First-principles data

| crystal | space group | system | functional | remark | result |
|---|---|---|---|---|---|
| monoclinic zirconium dioxide | - | germanium substituting for zirconium next to carbon substituting for oxygen, charge +1, spin 1/2, on the O site with 4 Zr at a mean 2.21 Å, about C1 symmetry, nucleus: O with 3 Zr at 2.01 to 2.16 Å, 3.11 Å from the atom with the most spin | r2SCAN on HSE06 geometries | this charge is never the stable one; the sign means little, as η is near 1 | ¹⁷O C_Q 0.30 MHz |
| ferroelectric orthorhombic hafnia | - | lanthanum substituting for hafnium, charge +2, spin 3/2, about C1 symmetry, nucleus: O with 1 O at 2.08 Å, 2 Hf at 2.09 to 2.11 Å and 1 La at 2.31 Å, 5.19 Å from the atom with the most spin | r2SCAN on HSE06 geometries | a lower, rearranged state exists; the ground state is unsure; the defect's images may have set the spin's place; the electron may be partly the host's own | ¹⁷O C_Q -7.95 MHz; net unpaired spin inside the atomic Voronoi polyhedron 0.489 electrons |
| HZO (HfZrO₄) | Pc | strontium substituting for hafnium next to carbon substituting for oxygen, polar orthorhombic phase, Hf and Zr in alternate (001) planes, charge +1, spin 1/2, on the O site with 2 Hf and 2 Zr at a mean 2.19 Å, about C1 symmetry, nucleus: O with 1 Hf at 2.06 Å, 2 Zr at 2.11 to 2.26 Å and 1 Sr at 2.45 Å, 2.78 Å from the atom with the most spin | DD-PBE0 on HSE06 geometries | this charge is never the stable one; the sign means little, as η is near 1 | ¹⁷O C_Q 1.55 MHz |
| rutile titania | - | iridium substituting for titanium, charge +3, spin 1, about D2h symmetry, nucleus: O with 1 Ir at 1.88 Å and 2 Ti at 2.09 Å, 1.88 Å from the atom with the most spin, mean of 4 alike | r2SCAN on HSE06 geometries | the ground state is unsure | ¹⁷O C_Q -3.27 MHz; net unpaired spin inside the atomic Voronoi polyhedron 0.230 electrons |
| tetragonal germania | - | vanadium substituting for germanium, charge 0, spin 1/2, about D2h symmetry, nucleus: O with 3 Ge at 1.87 to 1.92 Å, 3.45 Å from the atom with the most spin, mean of 4 alike | r2SCAN on HSE06 geometries | - | ¹⁷O C_Q 7.83 MHz; net unpaired spin inside the atomic Voronoi polyhedron 0.002 electrons |
| InGaZnO4 | P2/m | Al on Zn's site next to Li on Zn's site, Ga and Zn ordered in rows, charge +1, spin 1/2, about C1 symmetry, nucleus: O with 2 Ga at 1.85 to 2.12 Å and 2 Zn at 2.06 to 2.08 Å, 2.6 Å from the atom with the most spin | r2SCAN on HSE06 geometries | - | ¹⁷O C_Q -3.08 MHz; net unpaired spin inside the atomic Voronoi polyhedron 0.092 electrons |
| hafnon (hafnium orthosilicate) | - | hydrogen interstitial next to yttrium substituting for hafnium, charge -1, spin 1/2, about C1 symmetry, nucleus: O with 1 Si at 1.65 Å and 2 Hf at 2.13 to 2.20 Å, 2.11 Å from the atom with the most spin | hybrid DFT (HSE06) | this charge is never the stable one; the sign means little, as η is near 1 | ¹⁷O C_Q 2.78 MHz; asymmetry parameter η 0.92 |
| magnesia (MgO) | - | sodium substituting for magnesium next to lithium substituting for magnesium, charge -1, spin 1/2, about Cs symmetry, nucleus: O with 5 Mg at 2.07 to 2.10 Å and 1 Li at 2.14 Å, 3.07 Å from the atom with the most spin, mean of 2 alike | r2SCAN on HSE06 geometries | HSE06, which gave the structure, may spread the hole too far | ¹⁷O C_Q -0.73 MHz; net unpaired spin inside the atomic Voronoi polyhedron 0.029 electrons |